Formula & Space group & Case & Method & Remark & Result \\
\hline
LiPRu & P4/nmm, tetragonal & - & DFT (r2SCAN) & - & energy of formation -0.78 eV per atom \\
F2O6S2Zn & P-3, trigonal & - & DFT (r2SCAN) & - & volume 13.6 Å³ per atom \\
Fe6Ga (21-37) surface & R-3m, rhombohedral & - & DFT (r2SCAN) & - & surface energy 2.40 J/m² \\
CrLiO6Si2 & C2/c, monoclinic & - & hybrid DFT (HSE06) & - & energy of formation -2.70 eV per atom \\
Pb3Sc5 & P63/mcm, hexagonal & - & DFT (r2SCAN) & the magnetic order is undecided & net moment 0.06 μB per atom \\
B2Fe5 & Cmmm, orthorhombic & H interstitial & DFT (r2SCAN) & - & binding energy of one added H atom -0.26 eV; volume that one added H atom takes up 3.2 Å³; change of the cell's net moment with one H atom added 0.39 μB; net moment lost on adding one H atom -0.39 μB \\
MnNa2O8SrV2 & P21/c, monoclinic & Si interstitial & r²SCAN+U & with one V atom pushed out of its site, with the framework broken & binding energy of one added Si atom 0.20 eV \\
Fe5Ir (112) surface & Cmmm, orthorhombic & - & DFT (r2SCAN) & - & surface energy 2.71 J/m² \\
Ba2ClCuO2 & R-3m, rhombohedral & - & hybrid DFT (HSE06) & - & calculated band gap 3.89 eV \\
CGaMn2 MAX phase (10-10) surface & - & - & the study of adsorption in BEEF-vdW (on RPBE's structures) & - & spread of the adsorption energy of H over BEEF-vdW's ensemble 0.06 eV \\
Eu2SrZn & Cmcm, orthorhombic & - & r²SCAN+rVV10 & - & mean surface energy of the equilibrium shape 0.627 J/m²; share of the equilibrium shape on its main form of face 21 %; flatness of the equilibrium shape 1.08; elongation of the equilibrium shape 1.02; sphericity of the equilibrium shape 0.96; formation energy of a 5 nm particle 0.078 eV per atom \\
Ni3Pt4 & R3, rhombohedral & - & DFT (r2SCAN) & - & shear modulus 70 GPa; Young's modulus 189 GPa \\